Computed values

[HSE06] diamond cubic Si in Fd-3m, no. 227, Co_{i}, charge +1, spin 1, about Td symmetry, nucleus: Si with 4 Si at 2.35 to 2.39 Å and 1 Co at 2.43 Å, 2.43 Å from the atom with the most spin, mean of 4 alike: Voronoi spin population of the atom = 0.033 electrons, PAW-sphere s spin population of the atom = 0.002 electrons, atomic p spin population ρp (PAW sphere) = 0.019 electrons, integrated d spin density inside the atomic PAW sphere = -0.003 electrons
[r²SCAN ΔSCF on HSE06 geometries] model structure 2 for the SiO2-on-Si(001) system, O atom (bonded to 2 Si at 1.61 to 1.65 Å with an angle of 137°; 2.3 Å from the defect's centre; 0.3 Å into the amorphous SiO2 from the interface) at an O vacancy with added H (charge -1; 1.1 Å into the Si from the interface) in a stack (remark: atoms' shifts narrowly missed their lab check; one small model of the interface; the passivant doesn't stay bonded at the defect): O 1s BE shift (reference: mean peak position inside the amorphous SiO2, defect absent) = -1.27 eV
[r²SCAN with semicore states] InGaZnO4 (amorphous, low density, 5.53 g/cm³), Ga atom (bonded to 4 O at 1.80 to 1.90 Å) (the lower in coupling of 2 such), defect-free quenched configuration #1 (remark: such values missed their lab check; a learned potential made the glass): quadrupole interaction constant C_Q of the ⁷¹Ga nucleus = -25.0 MHz
[harmonic transition-state theory on optB88-vdW//rev-vdW-DF2] reaction Ru(cymene)(chd)* → Ru(cyclo[C(C(CH3)2)CHCHC(CH3)CHCH])(chd)* + H* on Ru(0001) precovered with 10.1 H per nm², 1.59 nm² cell, chd: 1,3-cyclohexadiene, cymene: p-cymene (remark: the same calculation in rev-vdW-DF2 missed its lab check on clean surfaces' barriers; the search may have missed a lower arrangement of the layer; any barrier to entering the layer is left out; may be too fast, as any rise to the separated fragments isn't counted): log10 of the unblocked reaction probability per gas-surface encounter at 300 °C (no blocking by the layer) = 0.0
[B2GP-PLYP-D3(BJ)//ωB97X-D3(BJ)] e + AsH2(NCO) → H + AsH(NCO)+ + 2e (dissociative ionization, gas phase) (remark: not checked against measurements): 0 K thermochemical threshold energy = 11.36 eV
[r²SCAN on HSE06 geometries] α-Al2O3 in R-3c, no. 167, N_{O}-H_{i} complex, charge +1, spin 1/2, about C1 symmetry, nucleus: Al with 5 O at 1.82 to 2.01 Å and 1 N at 2.18 Å, 2.18 Å from the atom with the most spin (remark: the isotropic part lacks core polarization): isotropic hyperfine parameter a for ²⁷Al = -14.9 MHz, ²⁷Al dipolar hyperfine coupling b (A∥ = a_iso + 2b) = 1.74 MHz
[r2SCAN] amorphous multicomponent oxide with In, Ga and Zn cations in a mole ratio of 1:4:1, O atom (bonded to 1 In and 2 Ga; 2.79 Å from the defect) at interstitial H (charge -1; as H on metal; nearest metals In at 1.9 Å, In at 2.0 Å, Zn at 2.8 Å, In at 2.9 Å and Ga at 3.2 Å) (remark: not checked against measurements; a learned potential made the glass; usually not the lowest form at this charge; without the cell's charged background, about 0.2 eV higher per unit of positive charge; with the core hole its sign may differ): ΔEB(O 1s, initial state) with respect to the pristine-film O average = -0.28 eV, defect-induced initial-state shift in the O 1s binding energy of the same atom = -0.16 eV
[rev-vdW-DF2] deposition of solid Mo from gaseous Mo(CH2CHCH2)4 and CH3CH(CH3)OH by Mo(CH2CHCH2)4 + 2 CH3CH(CH3)OH → Mo + 2 CH3C(CH3)O + 4 CH3CHCH2, with all other species gaseous (remark: this method missed its lab check, putting depositions too far uphill): ΔEel for the reaction = -0.64 eV, free energy change of the reaction at 200 °C, 1 bar of each gas = -3.98 eV, free energy change of the reaction at 300 °C, 1 bar of each gas = -4.62 eV, free energy change of the reaction at 400 °C, 1 bar of each gas = -5.25 eV
[PBEsol ΔSCF on r²SCAN+rVV10 geometries] bare MgO (100) substrate, C atom (bonded to 2 H, O and C) of intact adsorbed EtOH, surface coverage 0.71 nm⁻²: C 1s core-level binding energy (CLBE, from the surface's pre-adsorption vacuum level, aligned to one measured peak) = 291.29 eV
[transition-state theory on rev-vdW-DF2//r²SCAN+rVV10] bare Cu(111), methoxytrimethylsilane adsorbed, 0.88 nm² cell, gas at 10 Pa (remark: this method missed its lab check on desorption): log10 of the fractional coverage of physisorbed or chemisorbed intact molecules in equilibrium with the gas at 250 °C, not counting reactions = -9.2
[DD-r²SCAN] β-Ga2O3, Vac_{O}, 3-fold Ga-coordinated O site, mean distance 1.91 Å, total magnetic moment 1 μB for q = +1 and 0 μB for q = 0, metastable configuration for q = 0 (remark: one charge is never the lowest (negative U); such values missed their lab check): photon energy of vertical emission on electron capture at charge +1, if radiative = 0.62 eV, Franck-Condon photoionization energy for electron release from charge 0 = 3.36 eV
[r2SCAN] 4H-SiC in P6_3mc, no. 186, O_{C}-O_{i} complex, 4H polytype, charge +2, Cs symmetry, atom: the defect's O nearest to Si, with 3 Si and 1 O as neighbours: Einstein frequency along the stiffest axis (all other atoms fixed) = 611 cm^-1, single-atom vibrational frequency along the axis of intermediate stiffness with all other atoms frozen = 570 cm^-1, lowest vibrational wavenumber from the single-atom partial Hessian (all other atoms frozen) = 378 cm^-1
[rev-vdW-DF2] Cl on S's site beside a vacancy of S across the layer in free-standing monolayer 2H-MoS2 (remark: not checked against measurements): E_f (q = 0) relative to Cl2 gas and α-S = 3.40 eV
[CCSD(T)//PBE0-D3(BJ)] gas-phase reaction Sr(OiPr)2 → Sr(OiPr) + OiPr (remark: not checked against measurements): bond dissociation enthalpy (BDE) at 298 K = 392.2 kJ mol⁻¹
[rev-vdW-DF2] Ti(CH3CH(CH3)O)4 adsorbed on Al-terminated Al3Ti(110) precovered with 5.9 CH3 per nm², 1.87 nm² cell (remark: this method missed its lab check on clean surfaces; an adsorbed state may be short-lived; it binds differently on the clean surface): change in E_ads with respect to the pristine surface (positive = less strongly bound) = 2.44 eV
[HSE06 + Boltzmann transport with a constant mean free path] Hf3Nb2Ga3 in P6_3/mcm, no. 193, at the r2SCAN equilibrium geometry (remark: the same calculation in r2SCAN missed its lab check): apparent carrier concentration from the magnitude of the mean Hall coefficient at 295 K = 0.775 ×10²² cm⁻³, Hall mobility at 295 K normalized to a 1 nm mean free path = 2.52 cm²/(V s)
[a mean-field microkinetic model on RPBE//rev-vdW-DF2 (worse than guessing on published processes)] thermally activated ALD of Rh on rhodium (111) with a Rh(hexafluoroacetylacetonato)(CO)2 half-cycle followed by the N2O half-cycle, doses: 10 Pa for 2 s then 100 Pa for 10 s, with 5 s purges, hfac: hexafluoroacetylacetonate (remark: this model missed its lab check; the model has no sink for the precursor's carbon, so any that stays limits growth; no growth of Rh, with solid C favoured; that may be false, as this functional puts deposition too far uphill): net per-cycle Rh growth at 100 °C = 0.00 atoms/nm²
[ωB97M-V/SMD//B3LYP-D4] the third transition state in the aqueous cleavage of the Si-O bond of SiF3-OSi(OH)3 (a cluster model of SiO2) by OH⁻, 3 further explicit waters, etchant at 1 mol/L, associative path; at this point: Si-O breaks and 3 H transfers: WBI of the Si–O bond to the leaving group = 0.47, IAO-derived charge of the silicon center = 1.92 e, IAO charge q(O) of the leaving atom = -1.00 e
[LAK on r²SCAN geometries] a-GaZnO (Ga:Zn = 5:1), Ga atom (neighbours O at 1.90, 1.95, 1.96, 2.00, 2.02 and 2.05 Å; nearest metal Ga at 2.78 Å; 4.7 Å from the defect) at an O vacancy holding one H (charge 0; as H on metal; the missing O was bonded to 3 Ga; nearest metals Ga at 1.6 Å, Ga at 1.8 Å, Ga at 2.3 Å, Ga at 3.4 Å and Ga at 3.5 Å) (remark: a learned potential made the glass; this form is never the stable one in HSE06): integrated s spin density within the atom's PAW sphere = 0.003 electrons, p-electron spin moment of the atom within its PAW sphere = 0.003 electrons, on-site d spin population (PAW sphere) = 0.001 electrons
[rev-vdW-DF2//r²SCAN+rVV10] amorphous Ta2O5 surface with an OH density of 4.7 nm⁻², reaction [C2H3O2]* + Ru(tmm)(CO)3 → [C2H3O2]Ru(tmm)(CO)2* + CO (Ru(tmm)(CO)3 = tricarbonyl(trimethylenemethane)ruthenium) at a full inhibitor layer of acetic acid (bound by AcOH + OH* → C2H3O2* + H2O; 3.9 per nm²), less one molecule per cell,, cell footprint 1.27 nm² (remark: not checked against measurements; from a constrained structure, not a true saddle; one patch of a glass that a learned potential made; the slab has a lower form): TS energy relative to separated reactants = 0.86 eV, energy barrier with respect to the adsorbed state = 1.87 eV
[rev-vdW-DF2] Ti(0001) with one top-layer Ti atom replaced by W (remark: magnetic, but relaxed without spin): W z-coordinate relative to the top atoms of the clean slab (positive towards vacuum) = -0.44 Å, Δr(W) relative to the lattice site = 0.44 Å, shortest d(W–Ti) = 2.56 Å, partial charge on W from Bader analysis = -1.88 e, largest host-lattice atomic displacement u_max = 0.16 Å
[HSE06-D3(BJ)//r²SCAN+rVV10] hydroxylated monoclinic HfO2(001), with 7.6 bridging OH per nm², reaction O-H* + InMe3 → O-InMe2* + CH4 (first ligand exchange), calculated in a cell of 1.06 square nanometers: computed energy gap of the unreacted thin slab including surface states = 5.93 eV, E_HOMO − E_vac of the slab before the reaction step = -7.85 eV, vacuum-aligned lowest empty level of the slab before the surface reaction = -1.92 eV, computed HOMO–LUMO gap of the thin slab at the TS (including surface states) = 4.72 eV, computed E_LUMO − E_HOMO of the thin slab after the step (surface states counted, any volatile product removed) = 4.78 eV, ε_HOMO of the product slab relative to the vacuum level after removal of any volatile product = -6.62 eV
[harmonic transition-state theory on rev-vdW-DF2] SiF2I(ads) → SiFI(ads) + F(ads) on Si-terminated Mo3Si(110) (remark: this method missed its lab check on barriers): lg(k_fwd/s⁻¹) at 200 °C = 4.3, lg(k_fwd/s⁻¹) at 300 °C = 5.8, lg(k_fwd/s⁻¹) at 400 °C = 6.8, lg(k_rev/s⁻¹) at 300 °C, site-normalised, unit coverages = 9.2
[HSE06 + transition-state theory with r²SCAN prefactors] H at an interstitial site in amorphous In-Ga oxide (In:Ga = 3:1 at. ratio) (remark: a learned potential made the glass; the activation energy is too high, to judge by measurements): standard deviation over samples of the activation energy of the defect's diffusivity at charge +1, 100 to 400 °C = 0.22 eV